Calculated properties

bare Mo(110) versus amorphous SiO2 with 4.1 OH per nm², initial uptake of MoO2Br2 with no inhibitor, precursor at 10 Pa by transition-state theory on rev-vdW-DF2//r2SCAN+rVV10 (no better than guessing on published processes) (remark: this method missed its lab check on sticking probabilities; first steps on ideal surfaces, not a film's selectivity; one patch of a glass that a learned potential made; the limits are for a further step that takes 1 s or no time; the slab has a lower form; this approach missed its lab check on selectivity; uptake on Mo(110) may be too high) => lower bound on log10 of the ratio of uptake rates, Mo(110) to SiO2, at 250 °C 3.4, lower bound on log10 of the ratio of uptake rates, Mo(110) to SiO2, at 400 °C 3.8, lower bound on log10 of the ratio of uptake rates, Mo(110) to SiO2, at 550 °C 4.0, upper limit of the log10 uptake-rate ratio Mo(110)/SiO2 at 250 °C 6.5, upper limit of the log10 uptake-rate ratio Mo(110)/SiO2 at 400 °C 6.2, upper limit of the log10 uptake-rate ratio Mo(110)/SiO2 at 550 °C 6.0